At the r²SCAN with HSE06 band edges level, In-site Sn (SnIn) in monoclinic In5RbS8 (C2/m) (Wyckoff position 2d (0, 0.5, 0.5)) (remark: further charges may be stable) shows a N_unpaired (q = +1) of 0.00 and a N_unpaired (q = 0) of 1.

At the r²SCAN+rVV10 with HSE06 band edges level, Bi-site C (CBi) in cubic Bi4Au3Sm3 (I-43d) shows a N_unpaired (q = +1) of 0.00, a N_unpaired (q = 0) of 1 and a N_unpaired (q = -1) of 0.00.

According to r²SCAN with HSE06 band edges, Ca-site Mn (MnCa) in orthorhombic SnCaSr (Pnma) has a N_unpaired (q = 0) of 5.

At the r²SCAN with HSE06 band edges level, O-site N (NO) in monoclinic dibarium trisilicate (P2_1) (at (0.5, 0.36, 0.71), Wyckoff 2a) shows a N_unpaired (q = +1) of 0.00, a N_unpaired (q = 0) of 1 and a N_unpaired (q = -1) of 0.00.

According to r²SCAN+rVV10 with HSE06 band edges, a Be vacancy (VBe) in alpha-beryllium chloride (Ibam) has a N_unpaired (q = +1) of 1, a N_unpaired (q = 0) of 0.00, a N_unpaired (q = -1) of 1 and a N_unpaired (q = -2) of 0.00.

At the r²SCAN with HSE06 band edges level, an O vacancy (VO) in double perovskite MoCaBa2O6 (remark: further charges may be stable; The perfect crystal gains by a distortion that a defect or a carrier set off in another calculation, so it is probably unstable at 0 K, and these numbers are for the undistorted form) shows a N_unpaired (q = +2) of 0.00 and a N_unpaired (q = +1) of 1.

At the r²SCAN with HSE06 band edges level, Sn-site Sb (SbSn) in cubic SnCa6O8 (Fm-3m) shows a N_unpaired (q = +1) of 0.00, a N_unpaired (q = 0) of 1 and a N_unpaired (q = -1) of 0.00.

At the r²SCAN with HSE06 band edges level, Be-site Li (LiBe) in wurtzite beryllium oxide (P6_3mc) (remark: further charges may be stable) shows a N_unpaired (q = 0) of 1 and a N_unpaired (q = -1) of 0.00.